Calculated properties

At the RPBE on r2SCAN+rVV10 geometries level, K adatom on a free-standing 1T-SnS$_{2}$ monolayer containing a single top-layer S vacancy (remark: the same calculation in r2SCAN+rVV10 missed its lab check) shows a binding energy at the most stable site, relative to the free atom (positive = bound) of 2.54 eV, an energy of the transition state for crossing the sheet, with the free atom as zero of -0.14 eV, an energy of the lowest-energy site referenced to the adatom on the pristine sheet of -0.29 eV and an energy of the penetration transition state referenced to the adatom on the pristine sheet of 2.12 eV.